First-principles data

According to r2SCAN, a nearest-neighbor B_Ga–V_N pair in hexagonal GaN (charge +1, atom: Ga with 3 N at 1.95 to 1.96 Å, 1.8 Å from the defect) (remark: the vacancy's electrons may be shared out unevenly) has a net Bader charge on Ga in the ground state of 1.21 e and a Bader charge difference Δq of Ga (defective minus pristine crystal) of -0.40 e.
At the r2SCAN on r2SCAN+rVV10 geometries level, a surface Ga atom (bonded to 3 O, and to N of the adsorbate; 1.8 Å below the adsorbate-free surface's top heavy atom; one of 2 alike) beside the adsorbed product of the step Ta(NMe2)5 → Ta(NMe2)4* + NMe2* on clean amorphous InGaZnO4 (areal coverage of 0.86 per square nanometer) (remark: one small patch, and a learned potential made the glass; the product may have lower forms) shows a Ga Bader charge (ground state) of 1.83 e, a Q_Bader of Ga (final state, incl. core-hole charge) of 2.18 e and a CLS_max − CLS_min for Ga 2p3/2 over like atoms (initial state) of 0.29 eV.